{"compound": "Ge3MoN4", "space_group": "P-3m1", "method": "DFT-r2SCAN", "formation energy from the elements [eV/atom]": -0.24}
{"compound": "BiNiLa", "space_group": "#194", "method": "DFT-r2SCAN", "formation energy from the elements [eV/atom]": -0.70}
{"compound": "K16LiCaV8Mn6H48", "space_group": "Fm-3m", "method": "r2SCAN+rVV10", "formation energy from the elements [eV/atom]": -0.26}
{"compound": "Al₂AuCr", "space_group": "#160", "method": "DFT-r2SCAN", "formation energy from the elements [eV/atom]": -0.34}
{"compound": "Cr₃KSi₂O₉", "space_group": "#194", "method": "DFT-r2SCAN", "formation energy from the elements [eV/atom]": -2.64}
{"compound": "Rb7K2Pt2C4I5", "space_group": "P21/m", "method": "r2SCAN+rVV10", "formation energy from the elements [eV/atom]": -0.90}
{"compound": "RbBi2VO6", "space_group": "Cc", "method": "r2SCAN+rVV10", "formation energy from the elements [eV/atom]": -1.96}
{"compound": "CdBr₂Cl₃", "space_group": "#2", "system": "treated as non-magnetic", "method": "r2SCAN+rVV10", "formation energy from the elements [eV/atom]": -0.72}
{"compound": "Ti6CrTe", "space_group": "Pm-3", "method": "DFT-r2SCAN", "formation energy from the elements [eV/atom]": -0.15}
{"compound": "W4CrCo6Si", "space_group": "R-3m", "method": "DFT-r2SCAN", "formation energy from the elements [eV/atom]": -0.02}
{"compound": "VBaSe₄", "space_group": "#2", "method": "DFT-r2SCAN", "formation energy from the elements [eV/atom]": -1.24}
{"compound": "Be₈Ni₁₄Mn₃Si₃", "space_group": "#129", "method": "DFT-r2SCAN", "formation energy from the elements [eV/atom]": -0.45}
{"compound": "SbS2F6", "space_group": "P21/c", "method": "r2SCAN+rVV10", "formation energy from the elements [eV/atom]": -1.91}
{"compound": "Hg₂Cu₂SiSe₅", "space_group": "#20", "method": "r2SCAN+rVV10", "formation energy from the elements [eV/atom]": -0.31}
{"compound": "La3MoAs5", "space_group": "P1", "method": "r2SCAN+rVV10", "formation energy from the elements [eV/atom]": -1.23}
{"compound": "ScYTe₃", "space_group": "#15", "method": "r2SCAN+rVV10", "formation energy from the elements [eV/atom]": -1.56}